{"formula": "Mg2Pd9In", "sg": "P4/mmm", "case": "Sn-for-In substitution (SnIn), 1-in-4 replacement", "xc": "GGA-PBEsol", "density of states within about 0.4 eV of the Fermi energy [states/eV per atom]": 0.831}
{"formula": "Ca5Zn4Ga", "sg": "P4/mmm", "xc": "SG4", "remark": "doubtful: it includes the strain energy of another functional's geometry", "E_f [eV atom⁻¹]": -0.22}
{"formula": "W6PCl17", "sg": "Imm2", "case": "neutral F interstitial (F_i), supercell of 24 atoms", "xc": "HSE", "total magnetization of the cell [μB]": 1}
{"formula": "Hf2IrSi2", "sg": "P4/mbm", "xc": "rMS-RPBEl", "density of states within about 0.4 eV of the Fermi energy [states/eV per atom]": 0.346}
{"formula": "Y4ScSe7", "sg": "Cm", "case": "S-for-Se substitution (SSe) (site 5 of 7), 1-in-21 replacement", "xc": "HSE", "energy of substitution [eV]": -0.28}
{"formula": "TiMnPd6", "sg": "P4/mmm", "case": "neutral Ti-site vacancy (VTi), 32-atom host supercell, chemical potentials taken from the elemental phases", "xc": "r²SCAN", "E_form [eV]": 4.05}
{"formula": "ScTi4Ir5(110) slab", "sg": "P4/mmm", "case": "6.2-Å-thick slab", "xc": "GGA-PBEsol", "density of states within about 0.2 eV of the Fermi energy [states/eV per atom]": 0.715}
{"formula": "SrPtPoO6", "sg": "P312", "xc": "r2SCAN+D3(BJ)", "conduction-band effective mass [m_0]": 1.02}
{"formula": "VTaC2(100) slab", "sg": "C2/m", "case": "6.5-Å-thick slab", "xc": "r²SCAN", "average nearest-neighbor distance [Å]": 2.070, "film thickness (nucleus to nucleus) [Å]": 4.476, "smallest interatomic separation [Å]": 1.962}
{"formula": "Nb3Si2", "sg": "P4/mbm", "case": "Sr-for-Nb substitution (SrNb) (6-fold site), 1-in-18 replacement", "xc": "r²SCAN", "energy of substitution [eV]": 3.32}
{"formula": "W2IrRh", "case": "thin (110)-oriented layer, around 8 Å in thickness", "xc": "r²SCAN", "work function Φ [eV]": 4.79}
{"formula": "Ti2W2C3", "sg": "R3m", "xc": "GGA-PBEsol", "density of states within about 0.4 eV of the Fermi energy [states/eV per atom]": 0.442}
{"formula": "Y3Te2Se", "sg": "I4/mmm", "xc": "GGA-PBEsol", "average volume per atom [A^3/atom]": 26.5}
{"formula": "Zr2IrNi3Si4", "sg": "P-4m2", "case": "Hf-for-Zr substitution (HfZr), 1-in-8 replacement", "xc": "SCAN+rVV10", "remark": "doubtful: it includes the strain energy of another functional's geometry", "energy of substitution [eV]": 0.50}
{"formula": "KCrC4H4O10", "sg": "C2/m", "case": "neutral O-site vacancy (VO) (site 2 of 3), 40-atom host supercell, chemical potentials taken from the elemental phases", "xc": "r2SCAN+rVV10", "remark": "doubtful: it includes the strain energy of another functional's geometry", "E_form [eV]": 4.61}
{"formula": "SrCa3Cu4(11-20) slab", "sg": "P3m1", "case": "10.4-Å-thick slab", "xc": "HISS", "work function Φ [eV]": 2.93}
{"formula": "AgAlSSe", "sg": "I212121", "case": "Ge substituting for Al, 1 in 8", "xc": "vdW-DF-cx", "remark": "doubtful: it includes the strain energy of another functional's geometry", "energy of substitution [eV]": 2.61}
{"formula": "Ta2AlO6(001) slab", "sg": "P4_2/mnm", "case": "8.9-Å-thick slab", "xc": "PET-OMat-S (machine-learned potential)", "E_surf [J/m2]": 1.90}
{"formula": "TaNbMo6", "sg": "P4/mmm", "case": "neutral antisite Nb on the Ta sublattice (NbTa), 32-atom host supercell, chemical potentials taken from the elemental phases", "xc": "PET-MAD-S 1.6 (machine-learned potential)", "E_form [eV]": 0.23}
{"formula": "InAu5Sb2", "sg": "P21/m", "xc": "r²SCAN", "E_f [eV atom⁻¹]": 0.01}
{"formula": "HfTi3P2(100) slab", "sg": "I4mm", "case": "5.4-Å-thick slab", "xc": "GGA-PBEsol", "work function Φ [eV]": 3.74}
{"formula": "CrNi7", "sg": "P4/mmm", "case": "neutral Ni vacancy (site 2 of 3), 32-atom cell", "xc": "GGA-PBEsol", "remark": "doubtful", "spin polarization near the Fermi level [%]": -30.79}
{"formula": "cubic Hf3N4", "case": "Mn-for-Hf substitution (MnHf), 16.7% Mn-doped", "xc": "LDA (VWN)", "total magnetization of the cell [μB]": 3, "maximum atom-resolved spin moment [μB]": 2.405}
{"formula": "HfRuPtSi2", "sg": "I-4m2", "case": "Cu-for-Pt substitution (CuPt), 1-in-5 replacement", "xc": "PET-OMat-S (machine-learned potential)", "energy of substitution [eV]": 1.43}